Task: estimate the DFT (r2SCAN) result for Ni1 O3 P1 Sr2 Y1 in P4/nmm.
Answer: flatness of the equilibrium shape 1 and share of the equilibrium shape on {001} 1.6 %

Q: What does DFT (r2SCAN) give for a (11-23) slab of Nb4 Re1 in R-3m?
A: The surface energy is 2.94 J/m².

Q: What does DFT-PBEsol give for Heusler Ni2ZrGa in Fm-3m?
A: The formation energy is -0.57 eV per atom.

Q: What does DFT (r2SCAN) give for the (001) surface of TiCu2 in Cmcm?
A: The work function is 4.59 eV.

Task: estimate the DFT (r2SCAN) result for Bi2 Li3 Rh2 in R3m.
Answer: volume 17.8 Å³ per atom

Task: estimate the r²SCAN+rVV10 result for Bi3 In1 O16 Ta4 in P1.
Answer: density 9.16 g/cm³, energy above competing phases 25 meV/atom and cohesive energy 6.18 eV/atom

Task: estimate the r²SCAN+rVV10 result for Ba3 N2 O1 Zn1 in P4/mmm.
Answer: volume 21.8 Å³ per atom

Q: What does DFT (r2SCAN) give for Al4 V5 in I4/mmm?
A: The computed band gap is 0.00 eV.

Q: What does the study of a defect in HSE06 (with r²SCAN+rVV10's lattice and size correction) give for the Bi<sub>Sb</sub> defect in stibnite-type BiSbSe<sub>3</sub>?
A: The defect's deepest level by HSE06, from the nearer band edge is 0.13 eV.

Task: estimate the r²SCAN+rVV10 result for a (10-11) slab of Ga1 Se1 Y2 in P6<sub>3</sub>/mmc.
Answer: work function 3.28 eV

Q: What does RPBE give for the (010) surface of HfTi3N in Pmn21?
A: The adsorption energy of H by RPBE is -0.908 eV.

Task: estimate the r²SCAN+rVV10, with faces that a learned potential relaxed and DFT didn't result for InTaS2 in P-6m2.
Answer: formation energy of a 5 nm particle, from slabs that a learned potential relaxed and DFT didn't -0.871 eV per atom

Q: What does DFT (r2SCAN) give for Sc4HfN4 in I4/m?
A: The share of the equilibrium shape on {001} is 30.7 %.

Task: estimate the DFT (r2SCAN) result for a (110) slab of Pt4 Sb4 Zr3 in I-42m (remark: may be polar).
Answer: surface energy 1.46 J/m²

Q: What does the study of adsorption in HSE06 (starting from r²SCAN's structures) give for the (31-2) surface of ScZr4N4 in C2/m?
A: The adsorption energy of H by HSE06 is -0.73 eV.

Task: estimate the DFT (r2SCAN) result for Ag3 Dy2 Rb1 Te5 in Cmcm.
Answer: shear modulus 18 GPa and Young's modulus 47 GPa

Task: estimate the DFT (r2SCAN) result for a (132) slab of ordered Mg<sub>0.8</sub>Cd<sub>0.2</sub>Te in I-4.
Answer: surface energy 0.36 J/m²

Q: What does hybrid DFT (HSE06) give for Mg2 O5 Sr3 in Immm?
A: The computed band gap is 2.70 eV.

Q: What does r²SCAN+U give for Fe1 Ir8 La16 Ni7 O48 in P-1?
A: The bulk modulus is 173 GPa.

Q: What does hybrid DFT (HSE06) give for Dion–Jacobson phase CsSr<sub>2</sub>Nb<sub>3</sub>O<sub>10</sub>?
A: The computed least direct gap is 3.35 eV.

Q: What does DFT (r2SCAN) give for a (101) slab of Al4 Nb2 Zr1 in I4/mmm?
A: The work function is 4.53 eV.

Task: estimate the DFT (r2SCAN) result for Cu3 In1 Te4 in P-4m2.
Answer: magnetic moment 0.00 μB per atom

Q: What does DFT (r2SCAN) give for Ru1 Si1 Ta1 in Ima2?
A: The magnetic moment is 0.00 μB per atom.

Task: estimate the hybrid DFT (HSE06) result for Na1 O6 Sr3 Ta1 in R-3c.
Answer: computed band gap 5.47 eV

Q: What does revTPSS give for Mg1 N1 Zr3 in Pm-3m?
A: The formation energy is -0.78 eV per atom.

Task: estimate the an optimally tuned hybrid (PBE-based) result for BaSrTi2O6 in I4mm.
Answer: tuned share of exact exchange at short range 20.9 % and spread of the Wannier function that it's tuned on 1.62 Å²

Q: What does r²SCAN+rVV10 give for stannite copper zinc silicon sulfide in I-42m (face: (0 0 1))?
A: The surface energy of the lowest termination of (001) is 0.68 J/m².

Q: What does DFT (r2SCAN) give for Co5 Ti1 in Cmmm?
A: The bulk modulus is 194 GPa.

Task: estimate the r²SCAN+rVV10 result for the (001) surface of La2Sc2Ge2O in I4/mmm.
Answer: surface energy 0.90 J/m²

Task: estimate the hybrid DFT (HSE06) result for PbUO<sub>4</sub> (lead uranate) in Pbcm.
Answer: computed least direct gap 3.33 eV, computed band gap with spin-orbit coupling 2.92 eV, density 9.19 g/cm³ and energy above competing phases -38 meV/atom

Q: What does DFT (r2SCAN) give for ErPd3S4 in Pm-3n?
A: The density is 6.94 g/cm³, the energy above competing phases is 18 meV/atom and the states at Fermi level is 0.42 per eV per atom.

Q: What does DFT (r2SCAN) give for a (001) slab of Mg5 Nb1 Rh6 in Cmmm?
A: The surface energy is 1.82 J/m².